{"formula": "Li2BaSbH", "sg": "Cmcm", "xc": "r2SCAN", "⟨V_Bader⟩(Li) [Å3]": 3.9, "⟨V_Bader⟩(Ba) [Å3]": 29.7, "⟨V_Bader⟩(Sb) [Å3]": 54.1, "⟨V_Bader⟩(H) [Å3]": 16.6}
{"formula": "NiZnFrF6", "sg": "Imma, orthorhombic", "xc": "r2SCAN+U", "⟨V_Bader⟩(Fr) [Å3]": 39.1, "⟨V_Bader⟩(Zn) [Å3]": 8.3, "⟨V_Bader⟩(Ni) [Å3]": 7.1, "⟨V_Bader⟩(F) [Å3]": 13.5}
{"formula": "half-Heusler BiNiTm", "xc": "r2SCAN", "⟨V_Bader⟩(Tm) [Å3]": 16.1, "⟨V_Bader⟩(Ni) [Å3]": 17.4, "⟨V_Bader⟩(Bi) [Å3]": 31.1}
{"formula": "Ir3Mg3Gd2La", "sg": "Amm2, orthorhombic", "xc": "r2SCAN", "⟨V_Bader⟩(La) [Å3]": 22.0, "⟨V_Bader⟩(Gd) [Å3]": 18.4, "⟨V_Bader⟩(Mg) [Å3]": 6.8, "⟨V_Bader⟩(Ir) [Å3]": 37.4}
{"formula": "ZnPt4Sr2Si3", "sg": "P-4m2, tetragonal", "xc": "r2SCAN", "⟨V_Bader⟩(Sr) [Å3]": 16.8, "⟨V_Bader⟩(Pt) [Å3]": 24.6, "⟨V_Bader⟩(Zn) [Å3]": 13.1, "⟨V_Bader⟩(Si) [Å3]": 13.6}
{"formula": "EuAcAl3O7", "sg": "P21", "xc": "r2SCAN", "⟨V_Bader⟩(Eu) [Å3]": 19.0, "⟨V_Bader⟩(Al) [Å3]": 3.5, "⟨V_Bader⟩(Ac) [Å3]": 21.4, "⟨V_Bader⟩(O) [Å3]": 16.6}
{"formula": "HgCs2I2F2", "sg": "I4/mmm, tetragonal", "xc": "r2SCAN+rVV10", "⟨V_Bader⟩(Cs) [Å3]": 33.9, "⟨V_Bader⟩(Hg) [Å3]": 20.9, "⟨V_Bader⟩(I) [Å3]": 50.2, "⟨V_Bader⟩(F) [Å3]": 15.6}
{"formula": "TcAg2CsCl8", "sg": "P-1, triclinic", "xc": "r2SCAN+rVV10", "⟨V_Bader⟩(Cs) [Å3]": 37.7, "⟨V_Bader⟩(Ag) [Å3]": 19.4, "⟨V_Bader⟩(Tc) [Å3]": 12.2, "⟨V_Bader⟩(Cl) [Å3]": 28.8}
{"formula": "PtCo3Se8", "sg": "C2/m, monoclinic", "xc": "r2SCAN+rVV10", "⟨V_Bader⟩(Co) [Å3]": 10.3, "⟨V_Bader⟩(Pt) [Å3]": 17.4, "⟨V_Bader⟩(Se) [Å3]": 21.5}
{"formula": "wurtzite InAs", "sg": "P6_3mc, hexagonal", "xc": "r2SCAN+rVV10", "⟨V_Bader⟩(In) [Å3]": 23.4, "⟨V_Bader⟩(As) [Å3]": 32.9}
{"formula": "RbNTeO3F4", "sg": "P-1", "xc": "r2SCAN", "⟨V_Bader⟩(Rb) [Å3]": 25.9, "⟨V_Bader⟩(N) [Å3]": 5.5, "⟨V_Bader⟩(Te) [Å3]": 15.8, "⟨V_Bader⟩(O) [Å3]": 15.3, "⟨V_Bader⟩(F) [Å3]": 15.6}
{"formula": "Sm2CF2", "sg": "P-3m1, trigonal", "xc": "r2SCAN", "⟨V_Bader⟩(Sm) [Å3]": 16.7, "⟨V_Bader⟩(C) [Å3]": 20.2, "⟨V_Bader⟩(F) [Å3]": 13.1}
{"formula": "GaPdDy", "sg": "Pnma, orthorhombic", "xc": "r2SCAN", "⟨V_Bader⟩(Dy) [Å3]": 16.8, "⟨V_Bader⟩(Pd) [Å3]": 23.4, "⟨V_Bader⟩(Ga) [Å3]": 18.0}
{"formula": "AlNi6As", "sg": "P4/mmm, tetragonal", "xc": "r2SCAN", "⟨V_Bader⟩(Ni) [Å3]": 11.6, "⟨V_Bader⟩(Al) [Å3]": 5.0, "⟨V_Bader⟩(As) [Å3]": 13.7}
{"formula": "Mg8Al3", "sg": "P-1", "xc": "r2SCAN", "⟨V_Bader⟩(Mg) [Å3]": 8.8, "⟨V_Bader⟩(Al) [Å3]": 53.8}
{"formula": "NaPH", "sg": "P1, triclinic", "xc": "r2SCAN", "⟨V_Bader⟩(Na) [Å3]": 10.5, "⟨V_Bader⟩(P) [Å3]": 34.8, "⟨V_Bader⟩(H) [Å3]": 11.5}
{"formula": "La2In2Si", "sg": "Cmcm", "xc": "r2SCAN", "⟨V_Bader⟩(La) [Å3]": 26.1, "⟨V_Bader⟩(In) [Å3]": 29.1, "⟨V_Bader⟩(Si) [Å3]": 31.3}
{"formula": "Ba2Pd6SiSb", "sg": "R-3m", "xc": "r2SCAN", "⟨V_Bader⟩(Ba) [Å3]": 27.1, "⟨V_Bader⟩(Pd) [Å3]": 23.0, "⟨V_Bader⟩(Si) [Å3]": 13.3, "⟨V_Bader⟩(Sb) [Å3]": 22.9}
{"formula": "Ba6Si5N2", "sg": "Pmmn, orthorhombic", "xc": "r2SCAN", "⟨V_Bader⟩(Ba) [Å3]": 29.7, "⟨V_Bader⟩(Si) [Å3]": 30.9, "⟨V_Bader⟩(N) [Å3]": 19.5}
{"formula": "C10H6N2O4Se2", "sg": "P21/c", "xc": "r2SCAN+rVV10", "⟨V_Bader⟩(C) [Å3]": 8.2, "⟨V_Bader⟩(H) [Å3]": 6.6, "⟨V_Bader⟩(O) [Å3]": 18.6, "⟨V_Bader⟩(N) [Å3]": 11.3, "⟨V_Bader⟩(Se) [Å3]": 27.7}
{"formula": "SnPd2U", "sg": "Pnma, orthorhombic", "xc": "r2SCAN", "⟨V_Bader⟩(U) [Å3]": 20.9, "⟨V_Bader⟩(Pd) [Å3]": 19.4, "⟨V_Bader⟩(Sn) [Å3]": 21.6}
{"formula": "GaSr2Ba", "sg": "I4/mmm, tetragonal", "xc": "r2SCAN", "⟨V_Bader⟩(Ba) [Å3]": 36.9, "⟨V_Bader⟩(Sr) [Å3]": 45.6, "⟨V_Bader⟩(Ga) [Å3]": 49.1}
{"formula": "C5H6NO7V3", "sg": "P2_1, monoclinic", "xc": "r2SCAN+rVV10", "⟨V_Bader⟩(N) [Å3]": 13.7, "⟨V_Bader⟩(H) [Å3]": 5.3, "⟨V_Bader⟩(V) [Å3]": 7.9, "⟨V_Bader⟩(C) [Å3]": 11.1, "⟨V_Bader⟩(O) [Å3]": 16.7}
{"formula": "CuSeO3", "sg": "P2_1/m, monoclinic", "xc": "r2SCAN+U+rVV10", "⟨V_Bader⟩(Cu) [Å3]": 11.3, "⟨V_Bader⟩(Se) [Å3]": 14.7, "⟨V_Bader⟩(O) [Å3]": 14.0}